First-principles data

When Sb on Si's site in beta-Si3N4 [P63/m] (charge 0, spin 1/2, about Cs symmetry, nucleus: N with 2 Si at 1.67 to 1.70 Å and 1 Sb at 2.03 Å, 2.03 Å from the atom with the most spin, mean of 2 alike) is calculated with HSE06 (remark: this charge is never the stable one), the ¹⁴N A-tensor eigenvalue of smallest magnitude is 63.0 MHz, the intermediate-magnitude principal value of the ¹⁴N hyperfine tensor is 63.1 MHz, the ¹⁴N HFC tensor principal value of greatest magnitude is 96.7 MHz and the core spin-polarisation contribution to the ¹⁴N Fermi contact term is -10.2 MHz.
When TiSi₂ (Strukturbericht C54), (011) twin boundary, Si on Ti site (most stable site, one antisite atom per 1.13 nm², with a the shortest axis and c the longest) is calculated with r²SCAN, the d_min(Si-Si) from the antisite atom is 2.44 Å, the d_min(Si-Ti) at the antisite atom is 2.74 Å, the q_Bader(Si antisite) is -0.10 e and the Voronoi cell volume of the Si antisite atom is 16.0 Å^3.